First-principles data

| Compound | Case | Functional | Remark | Thermochemical threshold at 0 K [eV] |
|---|---|---|---|---|
| gas-phase dissociative ionization e⁻ + TeMePh → TePh⁺ + CH3 + 2 e⁻ | - | B2GP-PLYP-D3(BJ)//ωB97X-D3(BJ) | not checked against measurements | 10.00 |
| gas-phase dissociative ionization e⁻ + Co(CO)2(NO)(NMe3) → Co(CO)(NO)(NMe3) + CO⁺ + 2 e⁻ | - | PBE0-D3(BJ)//ωB97X-D3(BJ) | not checked against measurements | 15.28 |
| the gas-phase dissociative ionization e⁻ + GaCl2(SMe) → GaCl2 + SMe⁺ (rearranged) + 2 e⁻ | - | ωB97M-V//ωB97X-D3(BJ) | not checked against measurements | 11.10 |
| the gas-phase dissociative ionization e⁻ + CoCp(CO)(CNMe) → CoCp(CO)⁺ + CNMe + 2 e⁻ | CNMe: methyl isocyanide | r²SCAN-D4//ωB97X-D3(BJ) | not checked against measurements; the double hybrid and the other functionals disagree; a ground state's spin is unsure | 9.46 |
| gas-phase dissociative electron attachment e⁻ + La(SMe)3 → La(SMe)2 + SMe⁻ | - | CCSD(T)//ωB97X-D3(BJ) | not checked against measurements | 2.03 |
| gas-phase ion-pair formation e⁻ + B(iPr)3 → B(iPr)2⁺ + iPr⁻ + e⁻ | - | B2GP-PLYP-D3(BJ)//ωB97X-D3(BJ) | not checked against measurements | 10.01 |
| the gas-phase dissociative electron attachment e⁻ + Cu(acac)(PMe3) → Cu(acac)⁻ + PMe3 | acac: acetylacetonato | B2GP-PLYP-D3(BJ)//ωB97X-D3(BJ) | not checked against measurements | 1.68 |
| gas-phase dissociative ionization e⁻ + La(OEt)3 → La(OEt)2 + OEt⁺ (rearranged) + 2 e⁻ | - | ωB97M-V//ωB97X-D3(BJ) | not checked against measurements | 10.91 |